First-principles data

compound  system  theory  remark  result
gas-phase dissociation SnCl3(OAc)⁺ (rearranged) → SnCl3⁺ + OAc  -  ωB97M-V//ωB97X-D3(BJ)  not checked against measurements  dissociation energy at 0 K 2.10 eV
wet-chemical scission of the organosilicate low-k model compound SiF3–CH3 at its Si–C bond by two molecules of HF in aqueous medium  microsolvated by 3 additional H2O, c(preassociated etchant) = 1 mol/L, associative path  DLPNO-CCSD(T)/CBS//B3LYP-D4 plus ωB97M-V/SMD solvation  this method missed its lab check; the change with temperature is unreliable  log10 of the Eyring rate per bond in s⁻¹ (80 °C, 1 mol/L of preassociated etchant) -11.1
gas-phase dissociative ionization e⁻ + TaCl5(thf) → TaCl4(thf) + Cl⁺ + 2 e⁻  thf: tetrahydrofuran  PBE0-D3(BJ)//ωB97X-D3(BJ)  not checked against measurements  thermochemical threshold energy at 0 K 16.67 eV
bare Pt(111)  HfCl4 adsorbed on a full inhibitor layer of ethanol (bound by EtOH → C2H5O* + ½ H2; 4.2 per nm²), 1.67 nm² cell  transition-state theory on optB88-vdW//r2SCAN+rVV10  not checked against measurements; the reference layer relaxed to a lower form; with estimated vibrations  Arrhenius activation energy of molecular desorption (250 °C) 1.36 eV; log10 of the rate constant of molecular desorption in s⁻¹ (150 °C) 1.0; log10 of the rate constant of molecular desorption in s⁻¹ (250 °C) 4.1; log10 of the rate constant of molecular desorption in s⁻¹ (350 °C) 6.2